1. BiPt2P7F24 [R3m], (12-32) face: r2SCAN+rVV10 surface energy 0.13 J/m²